Simulation summary

* (2×1) Si(100) with H on every dimer atom, one each, etch step (*Si)Si(OH)3 + HF(g) → *SiH + SiF(OH)3(g) (HF breaking the last Si-Si back bond; once the site has reacted with 2 H2O), 1.18 nm² surface cell: RPBE//r2SCAN+rVV10 (remark: not checked against measurements) adsorption energy before reaction (negative if bound) -0.23 eV, energy of reaction between the separated reactants and the separated products -2.07 eV, reaction energy to the adsorbed products, referenced to the separated reactants, excluding desorption -1.78 eV, energy of the desorbed gaseous product relative to its adsorbed state -0.29 eV
* amorphous SiO2 with 4.1 OH groups per square nanometer, reaction O-SiH3* + H2O → O-SiH2(OH)* + H2 (co-reactant's ligand exchange; following O-H* + SiH3(NiPr2) → O-SiH3* + HNiPr2; the grafted Si is bonded to one O of the surface), 1.45 nm² surface cell: rev-vdW-DF2//r2SCAN+rVV10 (remark: not checked against measurements; one patch of a glass that a learned potential made) adsorption energy before reaction (negative if bound) -0.63 eV, E(separated products) − E(separated reactants) -1.24 eV, reaction energy to the adsorbed product state, referenced to the separated reactants, before desorption -1.28 eV, energy needed to release the adsorbed product into the gas phase 0.03 eV